Relaxed structures from a DFT study of a Si vacancy near the interface of Al2O3 on Si(001)

They can include metastable forms and reference structures, such as a clean host or a free molecule. Learned potentials proposed many of the starting structures, and made any amorphous part.

A periodic cell (Al108H8O186Si207, charge -3, net moment 1 μB), relaxed in HSE06:
509
Lattice="10.8885 10.8885 0 -10.8885 10.8885 0 0.0498 0.3116 31.9149" pbc="T T T"
O 1.451 4.247 0.053
O 4.053 7.096 0.119
O -6.795 7.153 0.107
Si 0.251 5.311 0.538
Si 5.116 5.922 0.55
Si 6.022 10.418 0.523
Si 0.251 16.268 0.519
Si -2.501 2.594 0.569
Si -5.7 6.016 0.57
Si -4.762 10.553 0.594
Si -2.487 13.473 0.572
Si 2.633 14.172 0.627
Si -0.176 0.462 0.709
Si 2.569 3.208 0.722
Si -7.771 8.316 0.735
Si 3.052 8.255 0.71
Si 7.752 8.772 0.673
Si -0.144 11.352 0.707
Si -3.021 8.952 0.856
Si 1.378 6.989 1.807
Si 6.828 6.966 1.847
Si 6.881 12.237 1.845
Si 1.451 17.89 1.807
Si -1.318 4.195 1.888
Si -4.018 7.091 1.881
Si 9.508 9.716 1.905
Si 1.443 12.563 1.908
Si -1.215 15.018 1.867
Si 1.447 1.567 1.986
Si 4.123 4.347 1.999
Si -6.497 9.74 2.018
Si 4.31 9.685 2.002
Si 4.13 15.323 1.976
Si -3.78 12.239 2.074
Si -1.349 9.976 2.178
Si -5.305 13.75 3.137
Si 5.513 13.755 3.137
Si -2.636 16.453 3.132
Si -2.663 5.642 3.178
Si 0.066 8.375 3.177
Si -8.005 11.071 3.248
Si 2.831 11.096 3.183
Si 0.059 19.213 3.177
Si 0.015 2.88 3.331
Si 2.714 5.682 3.301
Si 2.701 16.557 3.344
Si 5.55 8.268 3.365
Si -5.23 8.403 3.439
Si 8.215 11.043 3.362
Si -0.154 13.534 3.394
Si -2.057 11.639 3.943
Si -4.026 4.249 4.525
Si -9.438 9.689 4.543
Si -1.311 17.834 4.54
Si 1.396 4.272 4.644
Si -6.732 7.019 4.643
Si -1.31 7.017 4.566
Si 1.418 9.731 4.553
Si -3.79 9.874 4.646
Si 4.147 12.448 4.572
Si -6.674 12.455 4.594
Si -3.981 15.09 4.551
Si 1.304 15.06 4.553
Si -1.313 1.521 4.688
Si 4.116 6.969 4.674
Si 6.886 9.648 4.699
Si -0.154 11.096 5.691
Si -2.609 13.563 5.729
Si 2.8 2.891 5.947
Si -5.402 5.578 5.933
Si 2.722 13.762 5.924
Si -5.357 16.456 5.917
Si 0.018 16.452 5.937
Si -2.694 2.918 5.969
Si 0.031 5.648 5.962
Si -8.126 8.337 5.976
Si -2.659 8.335 5.997
Si 2.763 8.38 5.951
Si -10.796 11.026 5.954
Si -5.351 11.047 5.972
Si 5.488 11.067 5.964
Si -2.624 19.171 5.989
Si 1.294 12.337 7.172
Si -1.386 15.028 7.197
Si 1.438 1.516 7.311
Si 4.164 4.245 7.302
Si -1.317 4.271 7.323
Si -4.031 6.938 7.302
Si 6.863 6.927 7.314
Si 1.417 7.002 7.318
Si -6.756 9.701 7.312
Si -1.237 9.7 7.27
Si 4.12 9.706 7.328
Si 6.852 12.423 7.329
Si -4.004 12.451 7.289
Si 4.109 15.11 7.275
Si 1.391 17.832 7.295
Si -1.266 20.56 7.317
Si 2.799 5.613 8.648
Si -2.639 11.042 8.624
Si 2.699 11.06 8.622
Si 0.021 13.739 8.598
Si -2.651 16.434 8.633
Si 0.049 2.877 8.661
Si -2.678 5.608 8.694
Si -5.395 8.315 8.66
Si 5.502 8.323 8.66
Si 0.056 8.355 8.678
Si -8.115 11.036 8.689
Si 8.247 11.044 8.662
Si -5.383 13.773 8.664
Si 5.465 13.783 8.665
Si 2.779 16.48 8.651
Si 0.068 19.204 8.681
Si -4.04 4.234 10.034
Si 1.425 4.247 10
Si -6.746 6.945 10.031
Si -1.307 6.998 10.021
Si 4.153 6.957 10.041
Si -3.998 9.683 9.994
Si 6.882 9.677 10.014
Si -6.749 12.413 10.008
Si -1.311 12.397 10.033
Si 4.094 12.398 9.978
Si -4.025 15.127 10.028
Si 1.391 15.102 9.966
Si -1.322 17.849 9.998
Si -1.304 1.517 10.058
Si -9.483 9.678 10.06
Si 1.406 9.691 10.056
Si 0.058 5.624 11.34
Si -5.35 11.069 11.333
Si 5.516 11.078 11.32
Si 2.742 13.743 11.348
Si 0.054 16.496 11.324
Si 0.041 0.143 11.447
Si -2.707 2.866 11.41
Si 2.761 2.857 11.362
Si -5.349 5.617 11.414
Si -8.115 8.298 11.393
Si -2.667 8.332 11.411
Si 2.775 8.313 11.391
Si 0.035 11.041 11.439
Si -2.697 13.75 11.4
Si -5.334 16.508 11.41
Si -2.658 19.205 11.403
Si -6.689 9.692 12.643
Si 4.197 9.698 12.648
Si -1.336 4.297 12.675
Si -6.711 15.078 12.669
Si 4.162 15.07 12.663
Si -1.339 15.182 12.672
Si 1.387 17.821 12.744
Si 1.415 1.526 12.785
Si 1.396 6.945 12.753
Si -3.975 6.97 12.824
Si -1.355 9.693 12.822
Si 9.53 9.686 12.822
Si -4.046 12.383 12.804
Si 1.409 12.414 12.784
Si 6.829 12.379 12.801
Si -3.972 17.861 12.827
Si -0.042 2.946 14.036
Si 2.837 5.529 13.987
Si -8.014 10.998 14.036
Si 2.872 11.004 14.04
Si -0.044 13.837 14.035
Si 2.829 16.413 13.984
Si 0.002 8.285 14.14
Si -5.353 8.424 14.083
Si 5.541 8.431 14.082
Si -5.422 13.763 14.149
Si 5.458 13.763 14.146
Si 0.003 19.168 14.137
Si -2.598 5.576 14.201
Si -2.73 11.046 14.25
Si 8.153 11.045 14.247
Si -2.595 16.463 14.2
Si -6.723 6.965 15.245
Si 4.171 6.972 15.245
Si 1.451 4.194 15.338
Si -9.426 9.668 15.336
Si 1.461 9.672 15.34
Si 1.445 15.086 15.34
Si -1.384 1.659 15.501
Si -6.779 12.374 15.539
Si 4.108 12.379 15.546
Si -1.384 12.549 15.503
Si -4.033 15.092 15.517
Si 6.854 15.086 15.512
Si -1.277 6.949 15.66
Si -4.11 9.694 15.692
Si 6.778 9.697 15.697
Si -1.279 17.838 15.659
Si -10.41 11.491 16.375
Si 0.48 11.496 16.376
Si -8.728 13.178 16.548
Si -5.175 5.903 16.628
Si 5.717 5.912 16.633
Si 2.689 8.133 16.601
Si 2.157 13.187 16.551
Si 2.689 19.02 16.602
Si 0.53 5.807 16.74
Si 0.527 16.699 16.742
Si -2.905 8.11 17.007
Si -2.924 13.616 17.039
Si 7.969 13.617 17.039
Si -2.9 19.004 17.01
O 1.582 7.019 17.131
Si -5.287 11.328 17.078
Si 5.604 11.336 17.084
O 1.58 17.909 17.134
O -4.029 6.922 17.263
O -4.028 17.819 17.279
O -3.92 12.278 17.505
O 6.978 12.277 17.51
H 4.945 5.354 17.76
O -7.302 8.703 17.805
O 3.587 8.704 17.804
H -10.712 11.2 17.808
H 0.173 11.209 17.81
H 4.948 16.232 17.76
O 2.166 2.36 18.215
O 0.451 5.051 18.196
O 2.147 13.261 18.217
O 0.443 15.946 18.198
O -2.372 8.753 18.386
O 8.533 8.761 18.382
O -2.588 3.341 18.474
O -2.595 14.223 18.477
O -5.689 11.271 18.721
O 5.199 11.286 18.724
Al 1.049 3.625 19.244
O -9.41 10.034 19.308
O 1.47 10.038 19.301
Al -9.282 11.743 19.276
Al 1.591 11.748 19.27
Al 1.022 14.521 19.252
Al -3.872 11.773 19.403
Al 7.027 11.777 19.41
Al -7.165 8.253 19.461
Al 3.714 8.263 19.462
O 2.48 4.658 19.634
O -5.468 7.592 19.641
O -2.117 11.483 19.604
O 8.783 11.488 19.619
O 0.341 2.046 19.689
O 5.407 7.591 19.66
O 0.325 12.938 19.695
O 2.453 15.545 19.658
Al 1.139 6.041 19.755
O -5.499 15.589 19.843
Al 1.138 16.935 19.764
O -2.992 5.591 19.884
Al -2.259 9.618 19.929
Al 8.648 9.614 19.934
O 5.348 15.594 19.85
O -2.975 16.476 19.884
O 2.226 7.472 20.001
O 2.235 18.358 20.008
Al -4.656 6.125 20.089
O -0.217 7.197 20.103
Al -4.634 17.024 20.088
O -0.206 18.099 20.113
Al -3.225 3.754 20.156
Al -3.237 14.643 20.155
O 6.912 10.149 20.293
O -3.99 10.153 20.307
O -4.31 13.18 20.319
O 6.584 13.189 20.317
Al 0.835 8.777 20.361
Al -6.448 11.102 20.409
Al 4.428 11.13 20.405
Al 0.851 19.668 20.379
O -7.994 11.948 20.498
O 2.879 11.965 20.492
Al -1.05 1.579 20.642
Al 3.892 4.416 20.604
O 0.235 4.674 20.557
Al -1.072 12.466 20.638
Al 3.863 15.309 20.631
O 0.194 15.581 20.554
Al -1.78 6.609 20.724
O -6.61 9.407 20.684
O 4.272 9.431 20.669
Al -1.757 17.478 20.73
O -0.744 9.608 20.814
O -0.728 20.506 20.83
Al -4.875 8.716 20.974
Al 6.001 8.742 20.961
O -2.83 8.086 21.097
O -2.804 18.969 21.091
O -1.809 3.11 21.176
O -1.828 13.99 21.177
O -6.759 13.908 21.655
O 4.114 13.906 21.67
O -4.784 6.583 21.83
O 6.131 6.567 21.832
O -5.653 11.608 21.919
O 5.246 11.617 21.908
O 3.416 5.484 22.032
O -0.266 0.912 22.054
O 1.35 9.183 22.12
O -0.307 11.793 22.052
Al -8.102 12.794 22.058
Al 2.745 12.814 22.051
Al -5.034 13.374 22.08
Al 5.848 13.389 22.09
O -3.957 14.922 22.083
O 6.937 14.932 22.066
O 3.399 16.378 22.058
O 1.369 20.083 22.144
Al -0.436 4.408 22.15
Al -0.413 15.29 22.172
O -1.797 5.67 22.251
O -1.797 16.545 22.262
O 1.512 3.126 22.361
O 1.489 14.053 22.351
Al -0.278 10.009 22.527
Al -0.26 20.907 22.541
O -4.689 9.126 22.743
O 6.2 9.134 22.722
Al 4.671 6.443 22.781
Al 4.654 17.338 22.8
Al -2.705 8.418 22.907
Al 8.21 8.418 22.892
Al -4.228 10.918 22.917
Al 6.668 10.923 22.907
O -3.523 12.542 22.921
O 7.375 12.545 22.909
Al -2.561 3.111 22.984
Al 2.179 4.631 22.993
Al -2.563 13.997 22.986
Al 2.18 15.523 23.042
Al -3.682 5.555 23.132
O 0.725 5.59 23.054
Al -3.655 16.445 23.127
O 0.725 16.488 23.083
O 3.981 7.944 23.247
O -0.912 8.278 23.191
O -2.551 10.194 23.249
O -0.891 19.173 23.208
O -6.913 7.949 23.289
O 8.343 10.192 23.251
O -8.731 11.791 23.345
O 2.099 11.783 23.302
Al 2.418 8.734 23.4
Al -8.466 8.757 23.443
Al 0.414 1.771 23.542
O -0.815 3.144 23.455
O -0.823 14.023 23.462
Al 0.38 12.633 23.553
Al 0.004 6.966 23.95
O -3.259 7.137 23.991
O -5.584 13.598 23.993
O 5.342 13.644 24.005
O -5.4 16.434 24.023
O 5.483 16.436 24.025
Al 0.017 17.864 23.991
O -3.241 18.032 23.977
O -0.181 10.806 24.25
O -2.927 4.336 24.323
Al -5.918 9.17 24.301
Al 4.967 9.18 24.263
O -2.916 15.227 24.342
O -0.175 21.717 24.26
O 2.993 4.099 24.437
O -5.145 10.813 24.513
O 5.744 10.821 24.491
O 3 14.958 24.463
O 1.46 7.816 24.573
O 1.469 18.725 24.618
O -7.671 9.783 24.697
O 3.196 9.756 24.661
Al -6.138 15.066 24.728
Al -1.793 10.474 24.848
Al 9.099 10.482 24.85
Al 4.747 15.09 24.787
Al -8.719 11.321 25.105
Al 2.153 11.309 25.067
Al -5.788 12.296 25.121
Al 5.093 12.309 25.091
O 1.058 2.033 25.321
O 1.027 12.9 25.318
O -0.635 6.122 25.356
O -0.629 17.03 25.393
Al -2.029 5.055 25.616
O 5.682 8.287 25.636
O 3.451 12.407 25.586
Al -2.012 15.96 25.634
Al -3.529 7.672 25.691
Al 7.377 7.684 25.665
O -5.231 8.272 25.689
O -2.378 9.043 25.698
O 8.535 9.047 25.71
O -7.423 12.448 25.715
Al 2.336 3.138 25.876
Al 2.303 14.005 25.909
Al 1.974 8.408 26.208
O -2.363 11.49 26.187
O 8.509 11.492 26.193
Al 1.964 19.27 26.271
O 1.446 10.188 26.434
O -3.174 6.086 26.47
O -9.44 10.191 26.454
O -6.403 15.208 26.5
O 1.813 15.792 26.52
O -3.176 16.992 26.463
O 1.857 4.884 26.562
O -5.003 12.89 26.601
O 5.842 12.898 26.599
O 4.503 15.288 26.557
O -1.023 4.205 26.821
O 3.453 7.423 26.764
Al 0.282 5.708 26.915
O -1.013 15.154 26.894
O 3.417 18.274 26.887
Al 0.3 16.587 26.98
Al 3.393 5.688 27.081
O 0.777 7.482 27.164
Al -3.517 12.258 27.225
Al 7.326 12.257 27.211
Al 3.285 16.503 27.21
O 0.738 18.391 27.218
Al 5.172 8.121 27.422
Al -2.667 9.747 27.371
Al 8.205 9.759 27.371
Al -5.746 8.083 27.482
O 2.852 13.682 27.631
O -3.635 8.272 27.673
O 7.21 8.29 27.654
Al -6.158 13.732 27.712
Al 4.706 13.76 27.732
Al -10.473 10.846 27.767
Al 0.435 10.858 27.763
O -8.135 13.76 27.755
O -0.948 9.72 27.92
Al -1.218 2.968 28.017
O -0.968 20.615 27.96
Al -1.189 13.881 28.052
Al -3.276 6.582 28.201
O 7.04 10.881 28.239
O -2.906 13.546 28.206
O 7.959 13.531 28.195
Al -3.312 17.485 28.187
O -0.271 1.508 28.346
O -5.228 6.548 28.342
O 5.633 6.543 28.27
O -3.813 10.881 28.253
O 4.681 9.437 28.381
O -0.296 12.393 28.369
Al -0.248 8.134 28.462
O -6.157 9.419 28.462
Al -0.285 19.025 28.52
O -1.454 6.895 28.56
O -1.535 17.834 28.61
O 0.518 5.21 28.676
O -6.444 12.227 28.823
O 0.526 16.25 28.816
Al 1.908 4.181 28.885
O 3.316 5.266 28.855
O -9.084 10.941 28.946
O 1.819 11.007 28.929
O 4.445 12.261 28.881
Al 2.699 12.524 28.935
Al -8.172 12.421 28.983
O -5.289 14.662 28.972
O 5.609 14.681 28.999
O 3.272 16.141 29.036
Al -5.389 10.749 29.216
Al 5.431 10.759 29.161
O -2.904 5.211 29.298
O -2.956 16.108 29.301
Al 4.998 5.396 29.437
Al 5.011 16.29 29.497
Al -1.064 5.409 29.631
Al -3.613 14.515 29.568
Al 7.29 14.525 29.555
O -0.97 3.508 29.691
O -0.936 14.443 29.712
Al -1.138 16.345 29.652
O 0.637 8.635 29.79
Al 1.765 15.429 29.75
O 1.649 2.687 29.9
O 1.633 13.617 29.921
O 0.573 19.502 29.882
Al -0.032 2.073 30.204
Al -0.045 12.935 30.207
Al -9.472 9.955 30.404
Al 1.447 9.978 30.364
O 5.747 10.877 30.864
O -5.065 10.975 30.913
O 0.412 11.303 31.038
O -5.36 16.448 31.043
O -10.479 11.328 31.055
O 5.587 16.483 31.089
O -0.566 6.018 31.165
H 8.233 8.731 31.202
O -3.326 14.028 31.169
O 7.561 14.052 31.169
O -0.62 16.968 31.186
H -2.413 8.928 31.421
H 3.523 13.953 31.429
O -8.235 9.642 31.505
O 2.663 9.599 31.47
H -7.479 13.772 31.547
O 1.619 15.61 31.64
O -1.078 2.003 31.897
O -1.073 12.871 31.857
